Simulation summary

crystal	case	method	remark	result
P vacancy near the Al2O3/In-terminated InP(001) interface	4.9 Å into the InP from interface 2, the lower cation-terminated (001) face of InP against Al2O3, at a site bonded to 4 In	HISS	one site in one model; a metastable level in HSE06; the same calculation in HSE06 missed its lab check	E_t − E_v (+3/+2), InP 0.64 eV; E_t − E_v (+2/+1), InP 0.36 eV; E_t − E_v (+1/0), InP 1.38 eV; E_t − E_v (0/-1), InP 1.25 eV
Ga-vacancy defect near the interface of a pseudomorphically strained In0.5Ga0.5As epilayer on InP(001)	depth 2.3 Å in In0.5Ga0.5As from interface 1, 4 As nearest neighbours	HSE06	one site in one model; one charge is only metastable; the defect moves or rebonds away from this site; not converged with the cell's size; this method missed its lab check	E_t − E_v (0/-1), InP 1.19 eV; trap depth below the InP conduction band edge, 0/-1 transition 0.13 eV